Simulation summary

- amorphous mixed oxide of indium, gallium and zinc in the atomic proportions 1:3:2, O atom (bonded to 3 Ga; 2.55 Å from the defect) at an O vacancy with one H 2.6 Å away (charge -1; as H on metal; the missing O was bonded to 1 Ga and 3 Zn; the metals nearest to the vacant site are Ga at 1.5 Å, Zn at 1.7 Å, Zn at 1.8 Å, Zn at 3.0 Å and Ga at 3.3 Å): r2SCAN (remark: not checked against measurements; a learned potential made the glass; metals trap two of the electrons, and in HSE06 such forms are almost never as stable as charge +1; without the cell's charged background, about 0.2 eV higher per unit of positive charge; with the core hole its sign may differ) O 1s binding energy shift without final-state effects, relative to the O average in the defect-free film -0.19 eV, initial-state contribution to the O 1s binding energy shift, referenced to the same atom with no defect present 0.16 eV
- first transition state in the aqueous cleavage of the Si-O bond of SiF2-O in the ring SiF2O(SiH2O) (a cluster model of strained SiO2) by HF with H3O⁺, 3 further explicit waters, etchant at 1 mol/L, its parts already together, associative path; at this point: Si-F forms and H transfer: B3LYP-D4/C-PCM length of the Si–O bond to the leaving group 1.654 Å, magnitude of the imaginary wavenumber 113 cm^-1, forming Si–F bond distance 2.425 Å, angle of the bond being formed to the leaving-group bond 79 degrees
- MeOH adsorbed on amorphous Si3N4 with 4.3 F and 4.3 NH per nm², coverage 0.86 per nm², intact: r2SCAN+rVV10 (remark: one small patch, and a learned potential made the glass; the surface is metastable, as it has a lower form) deformation energy of the surface 0.57 eV, E$_{def}$(adsorbate) 0.05 eV, interaction term of the adsorption energy, with adsorbate and surface in their deformed geometries -1.33 eV, nonlocal dispersion contribution to the adsorption energy -0.18 eV, ΔE$_{ZPE}$ on adsorption 0.09 eV, largest harmonic wavenumber of the adsorbed species 3191 cm^-1
- gaseous Ge(hmds)(OH)⁻, doublet, anion of: (bis(trimethylsilyl)amido)(hydroxo)germanium: ωB97X-D3(BJ) d(Ge–N) 2.031 Å, d(Ge–O) 1.880 Å, θ(N–Ge–O) 93 degrees
- pre-reaction complex of the gas-phase protolysis RuCl4 + N2H4 → Ru(NH2NH)Cl3 + HCl, multiplicity = 1: ωB97M-V//ωB97X-D3(BJ) (remark: not checked against measurements; a ground state's spin is unsure) enthalpy change from the free reactants at 298 K -125.7 kJ mol⁻¹
- C$_{5}$H$_{7}$O$_{2}$⁻ binding to [Co(C$_{5}$H$_{7}$O$_{2}$)(H$_{2}$O)$_{4}$]⁺ in water to give [Co(C$_{5}$H$_{7}$O$_{2}$)$_{2}$(H$_{2}$O)$_{2}$] with release of 2 H$_{2}$O, ligand, in any protonation state: acetylacetonate: PBE0-D3(BJ)/SMD//B3LYP-D4 with no outer waters (remark: the same calculation in ωB97M-V/SMD missed its lab check; the method's mean absolute error on like measurements is 10.0 log units) log10 of the stability constant at 25 °C 12.2
- amorphous In-Ga-Zn oxide (In:Ga:Zn = 2:3:1), O atom (bonded to 1 Ga and 3 Zn; 3.55 Å from the defect) at an O vacancy with one H 4.2 Å away (charge -1; as H on metal; the missing O was bonded to 2 In and 2 Ga; the metals nearest to the vacant site are In at 1.6 Å, Zn at 1.8 Å, Ga at 1.9 Å, Ga at 3.1 Å and Ga at 3.6 Å): HSE06 on r2SCAN geometries (remark: such values missed their lab check; a learned potential made the glass; it may ionize in a larger cell; metals trap two of the electrons, and in HSE06 such forms are almost never as stable as charge +1) oxygen-17 quadrupolar coupling C_Q -1.89 MHz
- wurtzite AlN in P6$_{3}$mc, ($\mathrm{V_{N}}$ + $\mathrm{Y_{Al}}$) complex, charge -1, spin 1, about Cs symmetry, nucleus: Al with 4 N at 1.86 to 1.90 Å, 5.32 Å from the atom with the most spin, mean of 2 alike: DD-PBE0 on HSE06 geometries (remark: the ground state is unsure; the isotropic part lacks core polarization) isotropic ²⁷Al HFCC 15.4 MHz, axial part b of the aluminum-27 hyperfine interaction (A∥ = A$_{iso}$ + 2b) 1.02 MHz
- N vacancy with 2 F atoms added near the interface between Si$_{3}$N$_{4}$ and the polar faces of Al$_{0.25}$Ga$_{0.75}$N, 1.4 Å into the Al0.25Ga0.75N from interface 1, the metal face, (0001), of Al0.25Ga0.75N against Si3N4: HSE06 (remark: one site in one model) total spin magnetic moment (q = -1) 0.00 Bohr magnetons
- Mo in Im$\bar{3}$m, interstitial H paired with Ru substituting for Mo, 108-site supercell, 4.76 Å apart, sharing 1 host neighbour, H beside 4 Mo: r2SCAN change in relaxation volume upon pair formation 0.0 Å3, maximum host-atom displacement 0.12 Å, Bader charge on Ru -0.83 e, minimum Ru-Mo distance 2.74 Å, off-center displacement of Ru 0.01 Å, Bader charge on H -0.53 e
- 4H-SiC in P63mc, Pt on Si's site, 4H polytype, charge -1, spin 3/2, on the hexagonal site of Si, about C3v symmetry, nucleus: C with 3 Si at 1.84 Å and 1 Pt at 2.07 Å, 2.07 Å from the atom with the most spin, mean of 3 alike: PBEsol on HSE06 geometries isotropic ¹³C hyperfine coupling constant 5.36 MHz, ¹³C anisotropic hyperfine parameter b (A∥ = a + 2b) 5.94 MHz, Voronoi spin population of the atom 0.271 electrons
- O_i near the SiO$_{2}$/Si$_{3}$N$_{4}$ interface, 1.4 Å into the amorphous Si3N4 from interface 2, bonded to 2 Si at charge +2, bonded to 2 Si at charge -2: HSE06 (remark: one site in one model; the glass itself may hold the carrier; includes a wider rearrangement of the stack; its depth differs with its charge; this method missed its lab check) ε(+1/0) − E$_{VBM}$, a-Si$_{3}$N$_{4}$ 0.76 eV, CTL (+1/0) depth below the a-Si$_{3}$N$_{4}$ CBM 3.69 eV, ε(+1/0) − E$_{VBM}$, a-SiO$_{2}$ 3.09 eV, CTL (+1/0) depth below the a-SiO$_{2}$ CBM 4.39 eV